Computed values

Cu5Zn4In in P4/mmm, -0.8% uniaxial strain along [110] by MACE-MPA-0 (machine-learned potential) -> strain energy 0.256 meV atom⁻¹, uniaxial stress (tension positive) -0.746 GPa
lead monotelluride in P6_3/mmc, hexagonal by HSE12s -> theoretical bandgap 0.4 eV; vs experimental value: PbTe (phase not stated): band gap 0.31 eV (300 K, at L point)